Simulation summary

compound  symmetry  system  theory  remark  result
a single Co adatom on Cu(100) with Bi in a quarter of its top layer  -  -  r2SCAN+rVV10  this method missed its lab check on metal adatoms; the added element's arrangement is assumed; one such structure, met by chance  adsorption energy from the free atom, once it has entered or rearranged the surface -4.185 eV
(0001) surface of α-Al₂O₃, hydroxylated with 15.3 bridging OH per nm²  -  reaction O-H* + Si3H8 → O-SiH2(SiH3)* + SiH4 (first ligand exchange), slab area 1.37 nm² per cell  r2SCAN+rVV10  this method missed its lab check on barriers  activation barrier (from the adsorbed state) 1.53 eV; transition-state energy (relative to the separated reactants) 0.99 eV; reverse barrier (from the adsorbed products) 0.82 eV; overall barrier (largest rise from any state to a later one, desorption included) 1.53 eV
amorphous oxide of In and Ga in the atomic ratio 1:5  -  O atom (bonded to 3 Ga; 2.70 Å from the defect) at an O vacancy with one H 3.0 Å away (charge -1; as H on metal; the missing O was bonded to 3 Ga; the metals nearest to the vacant site are Ga at 1.4 Å, Ga at 1.7 Å, Ga at 2.2 Å, Ga at 3.5 Å and Ga at 3.5 Å)  LAK on r2SCAN geometries  such values missed their lab check; a learned potential made the glass; metals trap two of the electrons, and in HSE06 such forms are almost never as stable as charge +1; includes a lasting rearrangement of the glass  quadrupole coupling C_Q of ¹⁷O 5.31 MHz
the aqueous conversion of [Mn(C2H4NO2)(OH)(H2O)3] (distorted octahedral, sextet, ligand bound by 1 amine N and 1 carboxyl O) to [Mn(C2H4NO2)(OH)(H2O)] (tetrahedral, sextet, ligand bound by 1 amine N and 1 carboxyl O)  -  balanced by liquid water; ligand, in any protonation state: glycinate  LC-ωPBE-D3(BJ)/SMD//B3LYP-D4 with no outer waters  not checked against measurements  standard Gibbs energy change at 25 °C -6.3 kJ/mol
monoclinic arsenic(III) selenide  P2₁/c, #14  Re on the As site, site 4e (3 × Se, mean bond length 2.43 Å)  G₀W₀@r2SCAN + r2SCAN+rVV10 relaxation energies  a lower state may be missing; spin-orbit coupling matters here, and is left out; less sure for a partly filled d or f shell; not converged with the cell's size; not checked against measurements  transition level above valence band (0/-1) 1.39 eV
P21/c Hf₀.₇₅Zr₀.₂₅O₂ with 6.25% of the cations replaced by Ge  -  cell and ions relaxed to zero stress, single Hf₂₃Zr₇Ge₂O₆₄ SQS cell  r2SCAN+rVV10  not checked against measurements  Hill bulk modulus 216 GPa; Hill shear modulus 94 GPa
Si₄₄O₆₆ model of amorphous SiOₓ with x = 1.5  -  one triplet O2 molecule  r2SCAN on r2SCAN+rVV10 geometries  not checked against measurements; the glass is a bond-switching model; the search can miss sites where the gas takes an electron or reacts  barrier to permeation (highest point of the easiest path through the glass, relative to the free gas, median over 5 cells) 0.83 eV; barrier to diffusion (highest point of the easiest path through the glass, relative to the lowest site, median over 5 cells) 0.92 eV
amorphous Ru₇₂Mo₁₈N₁₀ (a-Ru₇₂Mo₁₈N₁₀)  -  quenched from the melt  DFT (PBEsol)  a learned potential made the glass  density 11.4 g/cm³
SiHF₂* → SiF₂* + H* on the Mo/Si-terminated (110) surface of tetragonal MoSi₂  -  -  optB88-vdW//rev-vdW-DF2  the same calculation in rev-vdW-DF2 missed its lab check; the saddle has no imaginary mode on a rigid slab; the saddle is mainly another motion than the bond's breaking  activation barrier from the adsorbed reactant 0.28 eV
indium monophosphide  -  P antisite on the In site complexed with a P antisite on the In site, charge +1, spin 1/2, about C1 symmetry, nucleus: P with 1 P at 2.23 Å and 3 In at 2.59 to 2.64 Å, 4.1 Å from the atom with the most spin  r2SCAN on HSE06 geometries  this charge is never the stable one; the isotropic part lacks core polarization  isotropic ³¹P hyperfine coupling a 96.6 MHz; axial ³¹P hyperfine coupling b (A∥ = a + 2b) 19.3 MHz
reaction AlH(N(CH3)2)2* → AlH(N(CH3)2)* + N(CH3)2* on Al-terminated D023-ZrAl3(110)  -  -  rev-vdW-DF2  -  Al-N distance in the transition state (breaking bond) 3.14 Å; magnitude of the transition state's imaginary frequency (rigid slab) 123 cm-1; net Bader charge on the adsorbate in the transition state -1.55 e; zero-point correction to the forward barrier -0.08 eV
additional H atom in a-Ti₄₇N₃₃O₂₀  -  mean over sampled cells, zero-point vibrations neglected  DFT (r2SCAN)  not checked against measurements; for H in metallic glasses such barriers are mostly above the measured ones; a learned potential made the glass  activation energy of permeation (per atom, from H2 gas) 1.20 eV; activation energy of diffusion 1.75 eV